DFT results

- Rb4OBr2 (I4/mmm), hole transport: r2SCAN with spin–orbit coupling (remark: The undoped crystal's own electrons and holes change the coefficient by 10 μV/K or more up to 10¹⁹ per cm³ at 900 K, and the second set's often at heavier doping and lower temperature too. Those values hang on the gap, and on giving electrons and holes the same relaxation time. r2SCAN usually makes a gap too narrow. HSE06 gives these bands a gap of 1.71 eV) Seebeck coefficient at 300 K (doping 1e+18 per cm³) 698 μV/K, Seebeck coefficient at 300 K (doping 1e+19 per cm³) 500 μV/K, Seebeck coefficient at 300 K (doping 1e+20 per cm³) 302 μV/K, Seebeck coefficient at 300 K (doping 1e+21 per cm³) 116 μV/K
- ZnPdTeO6 (P-31c), hole transport: HSE06 with spin–orbit coupling Seebeck coefficient at 300 K (doping 1e+18 per cm³) 776 μV/K, Seebeck coefficient at 300 K (doping 1e+19 per cm³) 578 μV/K, Seebeck coefficient at 300 K (doping 1e+20 per cm³) 380 μV/K, Seebeck coefficient at 300 K (doping 1e+21 per cm³) 187 μV/K
- RhAsSe (P213), conduction electrons: r2SCAN with spin–orbit coupling (remark: The undoped crystal's own electrons and holes change the coefficient by 10 μV/K or more up to 10¹⁹ per cm³ at 900 K, and the second set's often at heavier doping and lower temperature too. Those values hang on the gap, and on giving electrons and holes the same relaxation time. r2SCAN usually makes a gap too narrow. HSE06 gives these bands a gap of 1.47 eV) Seebeck coefficient at 300 K (doping 1e+18 per cm³) -602 μV/K, Seebeck coefficient at 300 K (doping 1e+19 per cm³) -406 μV/K, Seebeck coefficient at 300 K (doping 1e+20 per cm³) -232 μV/K, Seebeck coefficient at 300 K (doping 1e+21 per cm³) -114 μV/K
- CaGe(BO3)2 (R-3), conduction electrons: r2SCAN with spin–orbit coupling Seebeck coefficient at 300 K (doping 1e+18 per cm³) -562 μV/K, Seebeck coefficient at 300 K (doping 1e+19 per cm³) -366 μV/K, Seebeck coefficient at 300 K (doping 1e+20 per cm³) -186 μV/K, Seebeck coefficient at 300 K (doping 1e+21 per cm³) -50 μV/K
- Ag2BiO3 (Pnn2), hole transport: HSE06 with spin–orbit coupling Seebeck coefficient at 300 K (doping 1e+18 per cm³) 508 μV/K, Seebeck coefficient at 300 K (doping 1e+19 per cm³) 312 μV/K, Seebeck coefficient at 300 K (doping 1e+20 per cm³) 136 μV/K, Seebeck coefficient at 300 K (doping 1e+21 per cm³) 44 μV/K
- Sr2CaUO6 (P21/c), hole transport: r2SCAN with spin–orbit coupling Seebeck coefficient at 300 K (doping 1e+18 per cm³) 688 μV/K, Seebeck coefficient at 300 K (doping 1e+19 per cm³) 490 μV/K, Seebeck coefficient at 300 K (doping 1e+20 per cm³) 296 μV/K, Seebeck coefficient at 300 K (doping 1e+21 per cm³) 122 μV/K
- Bi2Se2S (R-3m), electrons: HSE06 with spin–orbit coupling Seebeck coefficient at 300 K (doping 1e+18 per cm³) -204 μV/K, Seebeck coefficient at 300 K (doping 1e+19 per cm³) -85 μV/K, Seebeck coefficient at 300 K (doping 1e+20 per cm³) -39 μV/K
- La2HfO5 (Pnma), hole transport: r2SCAN with spin–orbit coupling Seebeck coefficient at 300 K (doping 1e+18 per cm³) 722 μV/K, Seebeck coefficient at 300 K (doping 1e+19 per cm³) 524 μV/K, Seebeck coefficient at 300 K (doping 1e+20 per cm³) 326 μV/K, Seebeck coefficient at 300 K (doping 1e+21 per cm³) 133 μV/K
- Sr3Al2Ge2 (Immm), electrons: HSE06 with spin–orbit coupling Seebeck coefficient at 300 K (doping 1e+18 per cm³) -1 μV/K, Seebeck coefficient at 300 K (doping 1e+19 per cm³) -1 μV/K, Seebeck coefficient at 300 K (doping 1e+20 per cm³) -1 μV/K, Seebeck coefficient at 300 K (doping 1e+21 per cm³) 1 μV/K
- Ag2HgSiTe4 (I-42m), conduction electrons: HSE06 with spin–orbit coupling Seebeck coefficient at 300 K (doping 1e+18 per cm³) -178 μV/K, Seebeck coefficient at 300 K (doping 1e+19 per cm³) -89 μV/K, Seebeck coefficient at 300 K (doping 1e+20 per cm³) -52 μV/K
- TlNbOBr4 (C2), conduction electrons: r2SCAN with spin–orbit coupling (remark: The undoped crystal's own electrons and holes change the coefficient by 10 μV/K or more up to 10¹⁸ per cm³ at 900 K, and the second set's often at heavier doping and lower temperature too. Those values hang on the gap, and on giving electrons and holes the same relaxation time. r2SCAN usually makes a gap too narrow. HSE06 gives these bands a gap of 1.71 eV) Seebeck coefficient at 300 K (doping 1e+18 per cm³) -586 μV/K, Seebeck coefficient at 300 K (doping 1e+19 per cm³) -388 μV/K, Seebeck coefficient at 300 K (doping 1e+20 per cm³) -190 μV/K, Seebeck coefficient at 300 K (doping 1e+21 per cm³) -32 μV/K
- rhombohedral AgSbTe2, conduction electrons: HSE06 with spin–orbit coupling Seebeck coefficient at 300 K (doping 1e+18 per cm³) 25 μV/K, Seebeck coefficient at 300 K (doping 1e+19 per cm³) 23 μV/K, Seebeck coefficient at 300 K (doping 1e+20 per cm³) 7 μV/K, Seebeck coefficient at 300 K (doping 1e+21 per cm³) -28 μV/K